{"formula": "Bi2TeSe6", "sg": "C2", "xc": "r2SCAN+rVV10", "volume [Å³ per atom]": 28}
{"formula": "CaPb2SnTe2Se2", "sg": "P4/mmm", "xc": "r2SCAN+rVV10", "density [g/cm³]": 6.70, "energy above competing phases [meV/atom]": 83, "cohesive energy [eV/atom]": 3.65, "states at Fermi level [per eV per atom]": 0.01}